First-principles data

| formula | space group | case | functional | result |
|---|---|---|---|---|
| Rh3Sn | I4/mmm | - | GGA-PBEsol | in-plane ρλ product 7.268 10⁻¹⁶ Ω m²; out-of-plane (c-axis) ρλ product 13.95 10⁻¹⁶ Ω m²; ΔE relative to P63/mmc 4.93 meV/atom |
| Sr2HfS4 | Pbam | -0.5% uniaxial strain along [010] | r²SCAN | cell length a 7.352 Å; b lattice parameter 11.88 Å; unit-cell edge length c 3.997 Å; calculated density 4.584 g cm⁻³; average distance from each atom to its closest neighbor 2.659 Å; d_min(S–first shell) 2.502 Å |